DFT results

Task: estimate the r2SCAN+rVV10 result for a free-standing (001) slab of antipolar orthorhombic (Pbca) ZrO2 with 6 cation layers (2 adsorbed H2O per face per 53 Å² surface unit cell, indices based on a 10.1 × 5.3 × 5.1 Å unit cell) (remark: not checked against measurements).
Answer: mean bond length in cation layer 1 (counted from the surface, mean of both faces) 2.096 Å, mean bond length in cation layer 2 (counted from the surface, mean of both faces) 2.151 Å and mean bond length in cation layer 3 (counted from the surface, mean of both faces) 2.151 Å